{"formula": "KTlNpCl6", "sg": "#163", "xc": "r2SCAN+rVV10", "m_e* in the ab plane [mₑ]": 28, "electron mass parallel to the c-axis [mₑ]": 30}
{"formula": "SrCaIn2Br6", "sg": "#146", "xc": "r2SCAN+rVV10", "m_e* in the ab plane [mₑ]": 1.8, "electron mass parallel to the c-axis [mₑ]": 0.78}
{"formula": "K2CdZnCl6", "sg": "#148", "xc": "r2SCAN+rVV10", "m_e* in the ab plane [mₑ]": 0.41, "electron mass parallel to the c-axis [mₑ]": 0.35}
{"formula": "Na2Li2B2O5", "sg": "#63", "xc": "r²SCAN", "m_e* along a [mₑ]": 0.40, "electron mass parallel to the c-axis [mₑ]": 0.70, "electron effective mass m_e* along the b direction [mₑ]": 0.75}
{"formula": "NaLiPuBr6", "sg": "#163", "xc": "r2SCAN+rVV10", "m_e* in the ab plane [mₑ]": 28, "electron mass parallel to the c-axis [mₑ]": 6.8}
{"formula": "Ba2WN3", "sg": "#2", "xc": "r²SCAN", "conduction-band effective mass at 10° from [011] [mₑ]": 0.63, "effective electron mass at 28° to the a* axis [mₑ]": 0.70, "conduction-band effective mass at 16° from [1−11] [mₑ]": 0.81}
{"formula": "AcInTeO6", "sg": "#163", "xc": "r²SCAN", "m_e* in the ab plane [mₑ]": 0.40, "electron mass parallel to the c-axis [mₑ]": 0.46}
{"formula": "Li3Pu2TiS6", "sg": "#12", "xc": "r²SCAN", "electron effective mass m_e* along the b direction [mₑ]": 0.55, "effective electron mass at 5° to the a* axis [mₑ]": 0.74, "effective mass m_n* for electrons 5° away from the c axis [mₑ]": 1.9}
{"formula": "Li3SmY2S6", "sg": "#12", "xc": "r²SCAN", "electron effective mass m_e* along the b direction [mₑ]": 0.46, "m_e* along a [mₑ]": 0.46, "effective electron mass along c* [mₑ]": 0.56}
{"formula": "Na4OBr2", "sg": "#139", "xc": "r²SCAN", "m_e* in the ab plane [mₑ]": 0.34, "electron mass parallel to the c-axis [mₑ]": 0.35}
{"formula": "BiMg2O2(PO4)", "sg": "#63", "xc": "r²SCAN", "electron mass parallel to the c-axis [mₑ]": 0.46, "m_e* along a [mₑ]": 0.92, "electron effective mass m_e* along the b direction [mₑ]": 30}
{"formula": "Ra2CuHgO4", "sg": "P4/mmm", "xc": "r²SCAN", "m_e* in the ab plane [mₑ]": 0.60}